Computed values

We ran BEEF-vdW on LaGa2SiGe (P3m1, no. 156) (remark: doubtful: it includes the strain energy of another functional's geometry) and found that its alloy formation enthalpy from the P-3m1 parent compounds LaGa2Ge2 and LaGa2Si2 is 0.667 meV/atom.